DFT results

Formula	Symmetry	Method	Bulk modulus (K) [GPa]	Shear modulus μ [GPa]	Tensile modulus [GPa]	expt.
Nb₂MgS₄	Pm	r2SCAN	91	62	151	-
sodium orthoborate (Na₃BO₃)	Cmc2₁	r2SCAN	52	30	75	-
AlNaSi₂S₆	Cc	r2SCAN	22	9	24	-
sodium tetraiodoaluminate (NaAlI₄)	I-4	r2SCAN+rVV10	7	2	4	-
ZrHf	Pnma	r2SCAN	102	50	130	-
RuLaGeSi	Cmcm	r2SCAN	110	67	167	-
rock-salt ScSb	Fm-3m	r2SCAN+rVV10	73	42	106	bulk modulus = 58 GPa
Ca₅Ge₃	I4/mcm	r2SCAN	41	31	74	-
AlCr₄B₄	Immm	r2SCAN	273	219	519	-